First-principles data

silicon, Ag-H pair (Ag(Si)–Hᵢ), charge +1, spin 1/2, about C1 symmetry, nucleus: Si with 4 Si at 2.36 to 2.37 Å, 3.76 Å from the atom with the most spin by HSE (remark: the isotropic part lacks core polarization) => ²⁹Si Fermi contact term -18.7 MHz, A_dip(²⁹Si) (A∥ = A_iso + 2A_dip) -4.63 MHz